Crystal & Symmetry & System & Theory & Remark & Result \\
\hline
ordered EuSe$_{0.5}$S$_{1.5}$ & Imm2, No. 44 & - & DFT-PBEsol & - & density of states within about 0.4 eV of the Fermi level 1.503 states/eV per atom; spin polarisation near the Fermi level 93.85 %; largest spin moment on one atom 6.241 μB; energy of mixing from EuSe2 and EuS2 in the Immm structure -10.16 meV/atom \\
Nb$_{2}$Ta$_{8}$C$_{7}$S & C2/m, No. 12 & pair arrangement: intermediate & r2SCAN+SOC & - & density of states within about 0.4 eV of the Fermi level 0.346 states/eV per atom \\
Zr$_{3}$Hf$_{4}$C$_{7}$ & R$\bar{3}$m, No. 166 & - & MS-B86bl & - & density of states within about 0.4 eV of the Fermi level 0.145 states/eV per atom \\
PbAgCs$_{2}$Br$_{5}$Cl & I4mm, No. 107 & - & DFT (LDA) & - & density of states within about 0.4 eV of the Fermi level 0.146 states/eV per atom; energy of mixing from Cs2AgPbCl6 and Cs2AgPbBr6 in the I4/m structure 2.698 meV/atom \\
Bi$_{3}$La$_{8}$Te$_{4}$Se & R$\bar{3}$m, No. 166 & substitutional iodine on the tellurium site (site 2 of 2), 1-in-8 replacement & r2SCAN+SOC & - & density of states within about 0.4 eV of the Fermi level 0.572 states/eV per atom \\
RhCoMgCa$_{2}$ & C2/c, No. 15 & - & DFT (r2SCAN) & - & density of states within about 0.4 eV of the Fermi level 0.581 states/eV per atom; spin polarisation near the Fermi level -25.78 %; largest spin moment on one atom 1.671 μB \\
Rh$_{2}$Pt$_{2}$Ca$_{3}$Ge$_{4}$ & Immm, No. 71 & - & WC & - & density of states within about 0.4 eV of the Fermi level 0.403 states/eV per atom \\
Ag$_{3}$Au$_{12}$Pd & P4/mmm, No. 123 & neutral silver antisite on the gold site (site 4 of 5), 32-atom supercell & rMGGAC & - & density of states within about 0.4 eV of the Fermi level 0.287 states/eV per atom \\
Mn$_{6}$ZrGe$_{6}$ & P6/mmm, No. 191 & substitutional gallium on the germanium site (site 2 of 3), doped with 16.7% gallium & DFT-PBEsol & - & density of states within about 0.4 eV of the Fermi level 0.630 states/eV per atom; spin polarisation near the Fermi level 25.47 %; net spin moment of the cell 11.32 μB; largest spin moment on one atom 1.999 μB \\
WTa$_{4}$Te$_{10}$ & Cm, No. 8 & neutral tantalum vacancy (site 4 of 4), 45-atom supercell & optB86b-vdW & - & density of states within about 0.4 eV of the Fermi level 0.645 states/eV per atom \\
WTa$_{8}$ & I4/mmm, No. 139 & neutral tungsten antisite on the tantalum site (14-fold site), 27-atom supercell & hybrid DFT (HSE06) & - & density of states within about 0.4 eV of the Fermi level 0.948 states/eV per atom \\
MnScGe & P4/nmm, No. 129 & - & DFT-PBEsol & - & density of states within about 0.4 eV of the Fermi level 0.760 states/eV per atom; spin polarisation near the Fermi level -10.21 %; largest spin moment on one atom 2.125 μB \\
InAg$_{3}$ & C2/m, No. 12 & substitutional cadmium on the indium site, 1-in-8 replacement & DFT-PBEsol & - & density of states within about 0.4 eV of the Fermi level 0.301 states/eV per atom \\
NbTa$_{4}$CN$_{4}$ & P3m1, No. 156 & - & AM05 & - & density of states within about 0.4 eV of the Fermi level 0.317 states/eV per atom \\
Os$_{4}$BaSb$_{12}$ & Im$\bar{3}$, No. 204 & neutral osmium vacancy, 34-atom supercell & r2SCAN+SOC & - & density of states within about 0.4 eV of the Fermi level 0.418 states/eV per atom \\
Sn$_{5}$Ge$_{7}$ & P$\bar{4}$m2, No. 115 & - & optB88-vdW & - & density of states within about 0.4 eV of the Fermi level 0.119 states/eV per atom \\
Al$_{9}$CuAgTi & P4mm, No. 99 & substitutional gallium on the aluminum site (next to 8 Al, 2 Cu and 2 Ti), 1-in-36 replacement & AM05 & - & density of states within about 0.4 eV of the Fermi level 0.404 states/eV per atom \\
Cu$_{2}$Au$_{7}$ & P$\bar{6}$2m, No. 189 & - & DFT-PBEsol & doubtful & density of states within about 0.4 eV of the Fermi level 0.317 states/eV per atom \\
Al$_{3}$NiPtCoZr$_{3}$ & P3, No. 143 & neutral oxygen interstitial, 27-atom supercell & DFT (LDA) & - & density of states within about 0.4 eV of the Fermi level 0.527 states/eV per atom \\
AgIrRu$_{6}$ & P4/mmm, No. 123 & - & BLYP & - & density of states within about 0.4 eV of the Fermi level 1.200 states/eV per atom \\
SrMg3Cu & P21/m & - & DFT-PBEsol & - & density of states within about 0.4 eV of the Fermi level 0.542 states/eV per atom \\
ordered Co$_{2}$Si$_{0.25}$Ge$_{0.75}$ & Pm, No. 6 & - & hybrid DFT (HSE06) & doubtful: the cells may be in different spin or electronic states, so their differences needn't come from the stated change & density of states within about 0.4 eV of the Fermi level 0.234 states/eV per atom; spin polarisation near the Fermi level 4.36 %; largest spin moment on one atom 1.642 μB \\
B20 NiSi & P213 & Be substituting for Si, 6.25% Be & DFT (r2SCAN) & - & density of states within about 0.4 eV of the Fermi level 0.285 states/eV per atom \\
Ga$_{6}$Cu$_{6}$Y & C2/m, No. 12 & substitutional zinc on the gallium site (site 3 of 3), 1-in-12 replacement & DFT-PBEsol & - & density of states within about 0.4 eV of the Fermi level 0.261 states/eV per atom \\